beta-Si₃N₄, N self-interstitial, charge -2, spin 1/2, about C1 symmetry, nucleus: Si with 5 N at 1.77 to 1.86 Å, 1.79 Å from the atom with the most spin by DD-PBE0 on HSE06 geometries (remark: this charge is never the stable one) -> spin density integrated over the atom's Voronoi cell -0.003 electrons
gaseous InF3(NHMe2), name: (dimethylamine)trifluoroindium by ωB97X-D3(BJ) -> net Hirshfeld charge on the In atom 0.76 e, per-atom F Hirshfeld charge -0.37 e, Hirshfeld charge on the dimethylamine ligand 0.36 e
AlHBr₂ on Mo(110) by r2SCAN+rVV10//rev-vdW-DF2 (remark: the same calculation in rev-vdW-DF2 missed its lab check; some starts fell apart, so it may be short-lived) -> adsorption energy E_ads (negative = bound) -3.23 eV, formation energy, ΔE_form, using solid Al, HBr gas and H₂ gas as references -4.90 eV
low-density amorphous InGaZnO₄ (5.24 g/cm³), Ga atom (bonded to 4 O; 2.68 Å from the defect) at an O vacancy holding two H (charge 0; as two H on metals; the missing O was bonded to 2 Ga and 1 Zn; nearest metals Zn at 1.7 Å, Ga at 2.0 Å, Ga at 2.7 Å, Zn at 2.8 Å and Zn at 3.5 Å) by LAK on r2SCAN geometries (remark: such values missed their lab check; a learned potential made the glass; includes a lasting rearrangement of the glass; the sign means little, as η is near 1) -> ⁷¹Ga quadrupole coupling constant (C_Q) 29.1 MHz
bare C54-TiSi₂(001) substrate against an amorphous SiO₂ substrate with 4.1 × 10¹⁴ OH/cm², initial uptake of tetraisopropoxohafnium with no inhibitor, precursor pressure at the surface 10 Pa by transition-state theory on r2SCAN+rVV10 (no better than guessing on published processes) (remark: this method missed its lab check on sticking probabilities; first steps on ideal surfaces, not a film's selectivity; one patch of a glass that a learned potential made; the slab has a lower form; this approach missed its lab check on selectivity; uptake on TiSi2(001) may be too high) -> orders of magnitude in uptake-rate ratio, TiSi₂(001) over SiO₂, at 150 °C 0.0, orders of magnitude in uptake-rate ratio, TiSi₂(001) over SiO₂, at 250 °C 0.0, orders of magnitude in uptake-rate ratio, TiSi₂(001) over SiO₂, at 350 °C 0.0
gaseous Hf(OMe)3(SMe), name: (methanethiolato)trimethoxohafnium by ωB97X-D3(BJ) -> net Hirshfeld charge on the Hf atom 0.77 e, lowest Hirshfeld group charge among the methoxy ligands -0.20 e, maximum Hirshfeld charge among the OMe ligands -0.19 e, Hirshfeld charge on the methanethiolato ligand -0.17 e
O vacancy near the HfO₂/SiO₂/Si₀.₇₅Ge₀.₂₅(001) interface (Si₀.₇₅Ge₀.₂₅ strained to Si), 1.2 Å into the amorphous SiO2 from interface 1, the upper (001) face of Si0.75Ge0.25 against SiO2, total charge 0, reaction: Si-Si + H2 → Si-H + H-Si by r2SCAN (remark: one path at one site in one model; only H's modes are counted; not checked against measurements) -> zero-point vibrational energy (ZPVE) correction to the forward barrier height, with H -0.038 eV, zero-point energy contribution to the forward reaction barrier for deuterium -0.027 eV, ZPE(transition state) − ZPE(final state) for hydrogen -0.119 eV, ZPE correction to the reverse activation energy (D) -0.084 eV, zero-point energy correction to the reaction energy, with hydrogen 0.082 eV, ΔZPE of reaction for D 0.058 eV
C5H5* → cyclo[CCHCHCHCH]* + H* on Co/Si-terminated CoSi₂(110) by rev-vdW-DF2 -> carbon-hydrogen distance in the activated complex (bond being broken) 1.82 Å, imaginary frequency of the transition state (magnitude, rigid slab) 731 cm-1, net atomic Bader charges summed over the adsorbate in the transition state -2.26 e, ZPE difference between transition state and initial state -0.20 eV
reaction Si3H8* → SiH3SiH2* + SiH3* on Si-terminated C54-TiSi2(111) precovered with 8.8 Si per nm², slab area 1.36 × 10⁻¹⁴ cm² per cell by r2SCAN+rVV10//rev-vdW-DF2 (remark: not checked against measurements) -> surface reaction energy ΔE, each adsorbate in its own cell -1.06 eV
gaseous LaCl3(PH3), name: trichloro(phosphine)lanthanum by B2GP-PLYP-D3(BJ)//ωB97X-D3(BJ) (remark: not checked against measurements) -> IE_v 10.66 eV, adiabatic ionization potential 9.27 eV, vertical electron affinity (VEA) 0.48 eV, EA_adiab 1.01 eV, anion vertical detachment energy 1.35 eV
reaction TaCp(NH)(CO)2* → TaCp(NH)(CO)* + CO* on N-terminated ε-TaN(10-11) by harmonic transition-state theory on RPBE//rev-vdW-DF2 -> log₁₀ of the forward rate constant kf (s⁻¹) at 200 °C 8.8, log₁₀ of the forward rate constant kf (s⁻¹) at 300 °C 9.4, log₁₀ of the forward rate constant kf (s⁻¹) at 400 °C 9.9, common logarithm of the rate constant of the back reaction in s⁻¹ per site, at 300 °C and unit coverages 7.8
gas-phase ion-pair formation e⁻ + AlH2Me → AlH2⁺ + CH3⁻ + e⁻ by B2GP-PLYP-D3(BJ)//ωB97X-D3(BJ) (remark: not checked against measurements) -> thermodynamic threshold energy at 0 K 10.53 eV